Q: What does PBEsol give for a (10-10)-oriented film of CrTaGe (slab thickness of about 12 Å, indexed in the ordered cell, Ta atoms nearest the surface replaced with W)?
A: The magnetic moment is 0.2 μB/atom.

Q: What does r2SCAN give for a CuCa2F8(100) slab (space group C2/m, no. 12) (13.3 Å slab)?
A: The magnetic moment is 0.1 μB/atom.

Task: estimate the rev-vdW-DF2 result for neutral antisite tellurium on the selenium sublattice (Te_{Se}) in SnCdSeTe (space group R3m, no. 160) (periodic cell with 28 atoms).
Answer: mean outward shift of the defect site's first shell of neighbours 0.117 Å and largest shift of a host atom 0.120 Å

Q: What does HSE06 give for the (110) face of Al2O3 (aluminum(III) oxide) (space group C2/c, no. 15) (9.3 Å slab)?
A: The electron affinity is 3.4 eV.
As measured, Al2O3 (phase not stated) has an electron affinity of 1.35 eV.

Q: What does r2SCAN-L give for Si substituting for Sb in RhGaSb (space group F-43m) (1 in 8)?
A: The density of states within about 0.4 eV of the Fermi level is 0.419 states/eV per atom.

Task: estimate the MVS result for an InSc8S4(101) slab (space group I4/m, no. 87) (3.4 Å slab).
Answer: density of states within about 0.2 eV of the Fermi level 1.216 states/eV per atom

Task: estimate the LDA result for a neutral magnesium-site vacancy (V_{Mg}) (next to 5 S and 1 Se) in ordered MgPbS1.75Se0.25 (space group C2/m, no. 12) (periodic cell with 32 atoms).
Answer: computed widest gap near the Fermi level 0.586 eV and computed gap between filled and empty levels 0.000 eV

Task: estimate the r2SCAN result for AlB2-type zirconium boride.
Answer: lattice constant a 3.168 Å and lattice constant c 3.551 Å
Measurements on it find a = 3.169, c = 3.532 Å (C32).

Q: What does HISS give for a (10-11)-oriented film of YSi2 (yttrium disilicide) (t ≈ 8 Å, outermost Si atoms replaced with Sn)?
A: The computed band gap is 0.0 eV.

Task: estimate the HLE17 result for a cadmium substitutional on magnesium (Cd_{Mg}) in AlPd5Mg2 (space group Pbam, no. 55) (substituted fraction x = 1/8).
Answer: density of states within about 0.4 eV of the Fermi level 0.221 states/eV per atom

Q: What does PBEsol give for CoRuZrSc (space group P4mm, no. 99)?
A: The density of states within about 0.2 eV of the Fermi level is 0.442 states/eV per atom, the mean Fermi velocity is 3.437 10⁵ m/s, the spin polarisation near the Fermi level is -4.86 %, the shear modulus (Hill average) is 69.81 GPa, the Young's modulus (Hill average) is 182.5 GPa and the elastic constant C11 is 290.0 GPa.

Task: estimate the r2SCAN+rVV10 result for a hafnium substitutional on vanadium (Hf_{V}) (6-fold site) in Ni6V7 (space group R-3m, no. 166) (substituted fraction x = 1/28).
Answer: density of states within about 0.4 eV of the Fermi level 1.167 states/eV per atom